LAK gives Pd substituting for Ir (site 1 of 2) in Ti6Ir7Al16 (space group Fm-3m) (1 in 7) (remark: doubtful: it includes the strain energy of another functional's geometry) a ΔE_sub of 0.8 eV.

DFT (PBEsol) predicts that a (110) slab of Mg2PtSn (space group P4/mmm, #123) (slab thickness = 4.4 Å) (remark: doubtful) has a DOS within ~0.2 eV of EF of 0.338 states/eV per atom.

r2SCAN+SOC gives Sc_i (q = 0) in ScPdSi (space group P31m, #157) (27 atoms per supercell) a DOS within ~0.4 eV of EF of 0.413 states/eV per atom.

r2SCAN+rVV10 predicts that Ba2LaAu (space group P4mm, #99) has an enthalpy of formation of -0.3 eV atom⁻¹.

r2SCAN+SOC predicts that La_Y in YZn6Ga2 (space group P4/mmm, #123) (substitution level 1/4) has a DOS within ~0.4 eV of EF of 0.218 states/eV per atom.

DFT (PBEsol) predicts that Ga_Y (q = 0) (14-fold site) in ordered Y2AgIn0.5Ga0.5 (space group R-3m, #166) (32 atoms per supercell) has a DOS within ~0.4 eV of EF of 0.733 states/eV per atom.

DFT (PBEsol) predicts that Va_Sb (q = 0) in MnNi5Sb (space group P4/mmm, #123) (28-site supercell, all Δμ = 0 relative to the elemental phases) has a formation energy of 3.5 eV.

HSE06 hybrid DFT gives Se_O (next to 2 Al and 2 Mg) in calcium titanate-type magnesium aluminum oxide (substitution level 1/40) a calculated largest gap near EF of 4.912 eV and a calculated energy gap between occupied and unoccupied states of 4.912 eV.

r2SCAN meta-GGA predicts that W_Zr (site 1 of 4) in HfZr4MoN6 (space group P3m1, #156) (substitution level 1/16) has an a-axis lattice constant of 3.125 Å, a unit-cell parameter c of 16.42 Å, an average distance from the dopant site to its 6 nearest neighbors of 2.175 Å and a per-atom volume change ΔV/V0 of -0.267 %.

MS-PBEl predicts that BaAgF6 (space group C2/m, #12) (remark: doubtful: it includes the strain energy of another functional's geometry) has an enthalpy of formation of -1.9 eV atom⁻¹.

r2SCAN meta-GGA gives Hf_Sc (q = 0) in ScHfMo4 (space group F-43m, #216) (24 atoms per supercell) a DOS within ~0.4 eV of EF of 0.710 states/eV per atom.

HSE06 hybrid DFT gives Pd_Pt (4-fold site) in Ca2Pt3AlSi4 (space group C222, #21) (substitution level 1/9) a ΔE_sub of 0.4 eV.

HSE06 hybrid DFT predicts that Sb substituting for Se in TiSnS3Se (space group Imm2) (1 in 6) has a DOS within ~0.4 eV of EF of 0.143 states/eV per atom.

DFT-LDA gives MgHf3N (space group Cmcm) a DOS within ~0.4 eV of EF of 0.613 states/eV per atom.

SCAN+rVV10 predicts that TlCr3Se5 (space group P-1) has a DOS within ~0.4 eV of EF of 0.050 states/eV per atom, a spin polarisation of the electronic states near the Fermi level of 87.94 % and a largest local spin magnetic moment μ_spin of 3.065 μ_B.

MACE-MPA-0 (machine-learned potential) predicts that TaNbRu (space group Fmm2, #42) has a Hill shear modulus of 69.43 GPa, a modulus of elasticity (Hill average) of 190.5 GPa, an E_mix (ref. Ta2Ru and Nb2Ru, both I4/mmm) of -12.22 meV per atom, a ν (Hill average) of 0.372, a longitudinal sound speed in the polycrystalline material of 5.230 km s⁻¹ and a transverse wave speed cT in a polycrystalline solid of 2.360 km s⁻¹.

r2SCAN+rVV10 gives a (010) slab of NiAuSn2 (space group Pmmn, #59) (slab thickness = 9.0 Å) a DOS within ~0.2 eV of EF of 0.479 states/eV per atom.

r2SCAN meta-GGA predicts that a (001) slab of orthorhombic nickel monosilicide (space group Pnma, #62) (slab thickness = 11.0 Å) has a DOS within ~0.2 eV of EF of 0.349 states/eV per atom.

r2SCAN+rVV10 predicts that a (0001) slab of NiGeO3 (space group R-3, #148) (slab thickness = 13.6 Å) has a largest local spin magnetic moment μ_spin of 1.680 μ_B.

HSE06 hybrid DFT gives Bi_Te (site 1 of 3) in ordered Hg0.2Zn0.8Te (space group I-4m2, #119) (substitution level 1/25) (remark: doubtful) a total magnetization of the cell of 1 μ_B.

optB88-vdW predicts that Va_Rh (q = 0) in MgY2Rh (space group P4/mmm, #123) (32 atoms per supercell) has a DOS within ~0.4 eV of EF of 0.781 states/eV per atom.

DFT (PBEsol) gives a (010) slab of Pb4SnSe2Te3 (space group C2/m, #12) (slab thickness = 8.9 Å) a surface energy γ of 0.3 J/m².

HSE06 hybrid DFT predicts that Va_S (q = 0) (next to 2 Mo and 1 Ti) in a sheet of TiMoReS6 (27 atoms per supercell) has a vacuum work function of 5.5 eV.

DFT-LDA predicts that C_i (q = 0) in ordered Fe3Ge0.5Si0.5 (space group P4/mmm, #123) (32-site supercell, all Δμ = 0 relative to the elemental phases) (remark: doubtful: it includes the strain energy of another functional's geometry) has a formation energy of -0.5 eV.

r2SCAN meta-GGA gives a (001) slab of Ti3Rh (space group Cmcm, #63) (slab thickness = 8.8 Å) a calculated energy band gap of 0.0 eV.

DFT-LDA predicts that Cu2Bi2O2SSe (space group P4mm) (remark: doubtful: the gap is so narrow that the bands may be inverted) has an electron effective mass of 0.15 m₀.

AM05 predicts that a (100) slab of MgMnPd6 (space group I4mm, #107) (slab thickness = 5.8 Å) has a net spin moment of 0.6 μB/atom.

HSE06 hybrid DFT gives Va_Te (q = 0) (4-fold site) in Cd2HgTe3 (space group C2, #5) (24 atoms per supercell) a calculated largest gap near EF of 0.682 eV and a calculated energy gap between occupied and unoccupied states of 0.682 eV.

HISS+SOC gives a (010) surface slab of LaPTe (thickness ≈ 8 Å, indices referred to the ordered cell) a calculated energy band gap of 0.3 eV.

r2SCAN meta-GGA gives a (001) slab of NbPt8 (space group I4/mmm, #139) (slab thickness = 5.9 Å) a surface energy γ of 2.3 J/m².

HSE12 predicts that a (10-10) slab of YAuSi (space group P-62m, #189) (slab thickness = 18.0 Å) has a calculated energy band gap of 0.0 eV.

r2SCAN+SOC predicts that Va_As (q = 0) in Ti6AuAs2 (space group P31m, #157) (27-site supercell, all Δμ = 0 relative to the elemental phases) (remark: doubtful: it includes the strain energy of another functional's geometry) has a formation energy of 4.8 eV.